Calculated properties

Crystal; Space group; System; Theory; Remark; Result
titanium disilicide; No. 70; vacancy-mediated In diffusion, occupying the Si lattice site, associated with a missing Si atom, lattice constants in the order c > b > a; PBEsol on r2SCAN geometries; "not checked against measurements; activation energies built on it missed their lab check"; "barrier to migration parallel to the (001) plane 1.01 eV; E_m (3D), upper bound 1.14 eV; E_saddle,max (solute hops) − E_min (solute–vacancy pair) 0.88 eV"
diffusion of the O self-interstitial in bulk rock-salt MgO; -; charge -2; DFT-r2SCAN; "not checked against measurements; no finite-size charge correction"; activation energy for migration 0.34 eV
ruthenium aluminide; No. 221; vacancy-mediated Pd diffusion, replacing ruthenium, with a ruthenium-site vacancy as its partner; optB86b-vdW on r2SCAN geometries; "not checked against measurements; activation energies built on it missed their lab check"; "migration energy for three-dimensional diffusion 2.27 eV; E_saddle,max (solute hops) − E_min (solute–vacancy pair) 1.92 eV"
TaSi2; P6222; Na migration by the vacancy mechanism, on Si's site, paired with a vacancy of Si; DFT-r2SCAN; "not checked against measurements; activation energies built on it missed their lab check"; "migration barrier E_m (∥ [001]) 1.54 eV; E_m (3D), upper bound 1.70 eV; E_saddle,max (solute hops) − E_min (solute–vacancy pair) 0.09 eV"
zinc-blende boron arsenide; -; Na diffusing interstitially, path: the lowest for long-range travel, charge +1; DFT-PBEsol; not checked against measurements; "migration energy barrier 1.88 eV; migration volume (positive if pressure raises the barrier) 3.2 Å3; dE_m/dε for in-plane biaxial strain, (001) plane (ε > 0 in tension) -42 meV/%; smallest signed change in migration barrier per unit tensile strain over all orientations, uniaxial stress along [110] -80 meV/%; max. dE_m/dε over orientations (uniaxial stress ∥ [110], tensile ε > 0) 39 meV/%"
Al3Hf; I4/mmm; interstitial Al, D022 structure; DFT-r2SCAN; this method missed its lab check on diffusion in compounds; "E_m in the basal plane 1.18 eV; sum of defect formation energy and basal-plane migration barrier, stoichiometric crystal at 300 °C 2.15 eV; E_m along c 1.39 eV; activation energy for diffusion along c (formation + migration), stoichiometric crystal at 300 °C 2.36 eV"
Si2N2O; Cmc21; Li migration by the interstitial mechanism, path: the lowest for long-range travel along one line, charge +1; DFT-r2SCAN; not checked against measurements; "migration energy barrier 0.15 eV; migration volume (positive if pressure raises the barrier) 5.6 Å3; dE_m/dε for in-plane biaxial strain, (001) plane (ε > 0 in tension) -70 meV/%; change in migration barrier per unit tensile strain, uniaxial stress along [100] 9 meV/%"
divanadium nitride; No. 162; Al diffusing interstitially; optB86b-vdW on r2SCAN geometries; not checked against measurements; "barrier to migration parallel to the (001) plane 1.40 eV; migration energy for three-dimensional diffusion 1.68 eV; formation energy of the highest transition state for Al migration, referenced to bulk Al 6.53 eV"